Calculated properties

(1 3 0) SnCdAg2Se2S2 surface (C2) by DFT (r2SCAN) -> surface energy 0.43 J/m2
Zr2PtSi2 (C2/m), (001) surface by DFT (r2SCAN) -> surface energy 1.90 J/m2